DFT results

DFT-PBEsol predicts that ZrMo<sub>2</sub>N<sub>3</sub> (P6<sub>3</sub>/mcm) has a density of states within about 0.4 eV of the Fermi level of 0.451 states/eV per atom, a shear modulus (Hill average) of 179.8 GPa, a Young's modulus (Hill average) of 456.2 GPa, an elastic constant C11 of 485.6 GPa, an elastic constant C12 of 250.4 GPa and an elastic constant C13 of 189.1 GPa.
BEEF-vdW predicts that Zn substituting for Al (next to 12 Ti) in Ti8Al3 (C2/m) (1 in 9) (remark: doubtful: it includes the strain energy of another functional's geometry) has a substitution energy of 0.58 eV.
optPBE-vdW gives a neutral Au monovacancy (site 2 of 7) in PdAu<sub>14</sub>In (Amm2) (32-atom cell) a density of states within about 0.4 eV of the Fermi level of 0.285 states/eV per atom.
DFT-HSE06 gives Mg<sub>3</sub>PdAl<sub>3</sub>Ge<sub>2</sub> (P-62m) an elastic constant C33 of 130.8 GPa, an elastic constant C44 of 43.34 GPa, a Poisson's ratio (Hill average) of 0.266, a longitudinal speed of sound in a polycrystal of 5.801 km/s, a transverse speed of sound in a polycrystal of 3.274 km/s and an elastic Debye temperature of 416.8 K.